DFT results

Formula	Space group	Theory	DMC correction to E_coh [eV/atom]
BaSF	Cmce	diffusion Monte Carlo on cohesion (with LDA's fixed nodes, against r2SCAN)	-0.06
Ca4N2BrF	Pm	diffusion Monte Carlo on cohesion (with LDA's fixed nodes, against r2SCAN)	-0.18
Sr2Sc2(B2O5)(BO3)2	P-1	diffusion Monte Carlo on cohesion (with LDA's fixed nodes, against r2SCAN)	0.01
CsClO3	R3m	diffusion Monte Carlo on cohesion (with LDA's fixed nodes, against r2SCAN)	-0.16
α-quartz SiO2	P3221	diffusion Monte Carlo on cohesion (with LDA's fixed nodes, against r2SCAN)	0.05
NaSCN	Pnma	diffusion Monte Carlo on cohesion (with LDA's fixed nodes, against r2SCAN+rVV10)	-0.05
MgSiAsP	I212121	diffusion Monte Carlo on cohesion (with LDA's fixed nodes, against r2SCAN+rVV10)	-0.16
alpha-SrCN2	Pnma	diffusion Monte Carlo on cohesion (with LDA's fixed nodes, against r2SCAN+rVV10)	-0.19
AlSiTe	R-3m	diffusion Monte Carlo on cohesion (with LDA's fixed nodes, against r2SCAN+rVV10)	-0.09
Na3ScCl6	P21/c	diffusion Monte Carlo on cohesion (with LDA's fixed nodes, against r2SCAN)	0.06
BaMg2P2	P-3m1	diffusion Monte Carlo on cohesion (with LDA's fixed nodes, against r2SCAN+rVV10)	-0.26
SbSe2	C2/m	diffusion Monte Carlo on cohesion (with LDA's fixed nodes, against r2SCAN)	0.02